Computed values

Calculations on the reaction Ta(NtBu)(NMe2)3 → Ta(NtBu)(NMe2)2* + NMe2* (Ta(NtBu)(NMe2)3 = (tert-butylimido)tris(dimethylamido)tantalum) at a full inhibitor layer of (dimethylamino)trimethylsilane (bound by SiMe3(NMe2) → SiC5H14N* + ½ H2; 2.0 per nm²), less one molecule per cell, on clean W(110) surface (1.48 nm² cell) with r2SCAN+rVV10 yield a reacting Ta-N distance at the transition state of 3.15 Å and a reacting N-W distance at the transition state of 2.06 Å.